First-principles data

## Ta2WMo8 [C2/m]
SG4 results
remark: doubtful: it includes the strain energy of another functional's geometry
formation energy from the elements: -0.08 eV/atom

## In2SSe2, Se-site As (AsSe) (site 1 of 2) in a sheet, 1 in 8
PBEsol+SOC results
total spin moment per cell: 0.994 μB
largest on-site spin moment: 0.365 μB
max. abs. orbital moment on a single atom: 0.003 μB

## PdW4Ta5(101) [P4/mmm, no. 123], 12.7 Å film
PBEsol results
electronic DOS in a window of about ±0.2 eV centered on the Fermi energy: 0.805 states/eV per atom

## ZnLa2O2 [I4/mmm, no. 139]
r2SCAN results
unit cell dimension a: 4.148 angstrom
lattice constant c: 12.77 angstrom